DFT results

r2SCAN+rVV10 run on Bi25O24Cl27 [P1], NM calculation finished: calculated Eg = 2.92 eV
PBE run on Na4TeO5 [P-1] finished: total magnetic moment per atom = 0.00 Bohr magnetons per atom
r²SCAN run on LaLuWO6 [P21] finished: cell volume per atom = 14.6 Å³/atom
r²SCAN run on Mg2Zr4VN8 [I4/mmm] finished: cell volume per atom = 11.7 Å³/atom